DFT results

When ZrAl$_{4}$C$_{4}$ (R$\bar{3}$m, No. 166) is calculated with DFT (r2SCAN), the heat of formation is -0.38 eV per atom.

We ran r2SCAN+rVV10 on LuAgTe$_{2}$ (P3m1, No. 156) and found that its mass per unit volume is 7.36 g/cm³, its decomposition energy ΔE$_{d}$ (compound minus competing phases) is 40 meV per atom and its E$_{coh}$ per atom is 4.15 eV per atom. Measurements on it find a density of 8.06 g/cm³ (trigonal, CuScS2 type, X-ray).

We ran DFT (r2SCAN) on Lu2Y2AgAu3 (P-4m2) and found that its K$_{0}$ is 95 GPa.

When CsPbCl$_{3}$ (Fddd, No. 70) is calculated with r2SCAN+rVV10, the total magnetic moment per atom is 0.00 Bohr magnetons per atom.

We ran r2SCAN+rVV10 on LiGaTc$_{2}$O$_{6}$ (R3, No. 146) and found that its mean atomic volume is 10.2 Å3/atom.

We ran a learned potential, which relaxed it where DFT didn't on GdO3H4Cl (P21) and found that its MLFF-relaxed volume is 11.46 Å3/atom, its MLIP formation energy of the MLIP-relaxed structure is -1.880 eV per atom and its energy above hull after MLIP-only relaxation is 50 meV per atom.

We ran r2SCAN+rVV10 on CaEu2H6 (P-62m) and found that its mean atomic volume is 12.5 Å3/atom.

We ran DFT (r2SCAN) on Mg2Al4Te3S5 (P1) and found that its mean atomic volume is 26.1 Å3/atom.

We ran DFT (r2SCAN) on ScNbO$_{4}$ (P2$_{1}$/c, No. 14) and found that its mean atomic volume is 11.9 Å3/atom.

When Tl2CuMnCl6 (P4/mnc) is calculated with r2SCAN+U, the mean atomic volume is 24.4 Å3/atom.

We ran DFT (r2SCAN) on Ni2BO4 (Fd-3m) and found that its G-modulus is 77 GPa and its E is 211 GPa.

When Al17Mo4S32 (Cmm2) is calculated with DFT (r2SCAN) (remark: the magnetic order is undecided), the total magnetic moment per atom is 0.02 Bohr magnetons per atom.

When LiMg3Pt2As (Cmme) is calculated with DFT (r2SCAN), the total magnetic moment per atom is 0.00 Bohr magnetons per atom.

We ran PBEsol+DMFT at 600 K with J = 0.44 eV and a fixed double counting, paramagnetic on K$_{2}$CoP$_{2}$ (Cmcm, No. 63) (j: 0.44, double counting: fixed, kelvin: 600) and found that its energy gap from paramagnetic DMFT is 0.0 eV, its effective mass enhancement from dynamical mean-field theory is 3.4, its γ$_{DMFT}$ per f.u. is 51.0 mJ/(mol K²), its largest long-lived local moment of the paramagnet along a single axis from dynamical mean-field theory is 0.7 μ_B and its largest equal-time local moment along one axis in DMFT is 1.36 μ_B.

We ran DFT (r2SCAN) on BaFeNiAs$_{2}$ (I$\bar{4}$m2, No. 119) and found that its heat of formation is -0.72 eV per atom.

We ran r2SCAN+rVV10 on Cs2O (Fm-3m) and found that its mass per unit volume is 5.21 g/cm³ and its E$_{coh}$ per atom is 2.60 eV per atom. In the lab, Cs2O (CdCl2 type, R-3m) shows a density of 4.69 g/cm³ (pycnometric). In the lab, Cs2O (R-3m) shows a cohesive energy of 2.58 eV per atom (heats of formation).

When CsMn$_{2}$F$_{7}$ (Cmce, No. 64) is calculated with a learned potential, which relaxed it where DFT didn't, the MLFF-relaxed volume is 13.75 Å3/atom, the MLIP formation energy of the MLIP-relaxed structure is -2.662 eV per atom and the energy above hull after MLIP-only relaxation is 184 meV per atom.

We ran DFT (r2SCAN) on Ti$_{6}$AgAu (P4/mmm, No. 123) (spin-restricted) and found that its mass per unit volume is 7.41 g/cm³, its E$_{coh}$ per atom is 4.24 eV per atom and its electronic density of states at the Fermi level N(E$_{F}$) is 1.75 per eV per atom.

We ran r2SCAN+rVV10 on MnNiSn (F$\bar{4}$3m, No. 216) and found that its mass per unit volume is 7.62 g/cm³, its E$_{coh}$ per atom is 4.16 eV per atom and its electronic density of states at the Fermi level N(E$_{F}$) is 0.586 per eV per atom.

When CsSr$_{2}$Br$_{4}$Cl (I4/mcm, No. 140) is calculated with DFT (r2SCAN), the electronic dielectric permittivity ε$_{el}$ (r2SCAN meta-GGA) is 3.08.

When cubic cerium gold antimonide (CeAu6Sb) (Fm-3m, cubic) is calculated with DFT (r2SCAN), the heat of formation is -0.12 eV per atom.

We ran hybrid DFT (HSE06) on NaLaTiO$_{4}$ (I4mm, No. 107) and found that its total magnetic moment per atom is 0.00 Bohr magnetons per atom.

When UV$_{2}$O$_{6}$ (P$\bar{3}$1m, No. 162) is calculated with r2SCAN+U, the total magnetic moment per atom is 0.44 Bohr magnetons per atom.

When CsRbAu$_{2}$O$_{2}$ (Fmm2, No. 42) is calculated with hybrid DFT (HSE06), the calculated energy gap is 2.64 eV.